Computed values

According to harmonic transition-state theory on RPBE//rev-vdW-DF2, the reaction Ru(EtCp)(dmpd)* → Ru(CH3C(CH)CHC(CH2)CH3)(EtCp)* + H* on Ru(10-15) precovered with 5.9 NH per nm² (1.69 nm² cell, dmpd: 2,4-dimethylpentadienyl) (remark: the layer rearranges into a higher form than its reference, and a lower one may exist; the search may have missed a lower arrangement of the layer; may be too fast, as any rise to the separated fragments isn't counted; the reactant is unbound in this method, so this means little) has a log10 of the forward rate constant in s⁻¹ at 200 °C of 12.0, a log10 of the forward rate constant in s⁻¹ at 300 °C of 12.2 and a log10 of the forward rate constant in s⁻¹ at 400 °C of 12.4.

According to harmonic transition-state theory on rev-vdW-DF2, PF* dissociation to F* and P* on the Rh(100) surface (remark: this method missed its lab check on barriers) has a log10 of the forward rate constant in s⁻¹ at 200 °C of -1.3, a log10 of the forward rate constant in s⁻¹ at 300 °C of 1.2, a log10 of the forward rate constant in s⁻¹ at 400 °C of 3.0 and a log10 of the backward rate constant in site⁻¹ s⁻¹ at 300 °C and unit coverages of 4.6.

According to harmonic transition-state theory on rev-vdW-DF2, the bond scission of adsorbed CO2 that gives CO* and O* on iridium (100) (remark: this method missed its lab check on barriers) has a log10 of the forward rate constant in s⁻¹ at 200 °C of 13.0, a log10 of the forward rate constant in s⁻¹ at 300 °C of 13.1, a log10 of the forward rate constant in s⁻¹ at 400 °C of 13.1, a log10 of the backward rate constant in site⁻¹ s⁻¹ at 300 °C and unit coverages of 4.0 and a log10 of the reactive sticking coefficient at 300 °C of -1.1.